Calculated properties

## Hf(NH)I4 adsorbed on the Hf/N termination of HfN(100)
rev-vdW-DF2 results
remark: the program warned about an electronic state
N-H bond length of the adsorbed species: 1.02 Å

## Ta(HF)(NH)F_ad on N-term. ε-TaN(10-11)
rev-vdW-DF2 results
N-H bond length of the adsorbed species: 1.02 Å

## Ti(NH)I adsorbed on the N/Ti termination of TiN(100)
rev-vdW-DF2 results
N-H bond length of the adsorbed species: 1.02 Å

## Mo(NH)I4(ads) on β-Mo2N(001) (Mo/N-term.)
rev-vdW-DF2 results
remark: a pose with a barely broken bond is lower; close to its periodic image, so may depend on the cell's size; some starts fell apart, so it may be short-lived
N-H bond length of the adsorbed species: 1.03 Å